Sn$_{2}$GeS$_{4}$ (P2$_{1}$/c, monoclinic) by DFT-r2SCAN -> r2SCAN band gap without spin-orbit coupling 1.71 eV
La$_{4}$O$_{4}$Se$_{2}$S (Amm2, orthorhombic) by DFT-r2SCAN -> electric field gradient V$_{zz}$ at Se 51.9 ×10²¹ V/m², asymmetry parameter of the electric field gradient at Se 0.02, electric field gradient V$_{zz}$ at S 3.43 ×10²¹ V/m², asymmetry parameter of the electric field gradient at S 0.66, size of the S NMR quadrupolar coupling C$_{Q}$ 5.75 MHz, highest-frequency S NQR line 3.08 MHz
Sr$_{2}$Mn$_{2}$CmO$_{7}$ (I4/mmm, tetragonal) by DFT-HSE06 -> computed band gap in one spin channel 3.77 eV
TaNb$_{2}$W$_{3}$ (P4/mmm, tetragonal) by DFT-r2SCAN -> volume-normalised absorption cross-section of a small spherical particle in water over 400–700 nm 13 μm²/μm³, volume-normalised absorption cross-section of a small spherical particle in water over 700–1350 nm 4.2 μm²/μm³
Pr(SO$_{4}$)(OH) (P2$_{1}$/c, monoclinic) by DFT-HSE06 (remark: 4f levels left out) -> computed band gap 7.3 eV
Sc$_{2}$Rh$_{5}$InGe$_{2}$ (P4/mbm, tetragonal) by DFT-r2SCAN -> imaginary part of the dielectric constant due to interband transitions at 3 eV 14, imaginary part of the dielectric constant due to interband transitions at 5 eV 6.9
rhombohedral Ca3SiO5 (R3m) by DFT-r2SCAN -> volumetric mass density 3.05 g/cm^3 [experiment: density = 3.139 g/cm³ (hatrurite, 298 K)]
La9ScMg2 (P4/mmm) by DFT-r2SCAN -> nearest-neighbour La–La distance 3.62 Å, La–Sc nearest-neighbor distance 3.62 Å, La–Mg nearest-neighbor distance 3.63 Å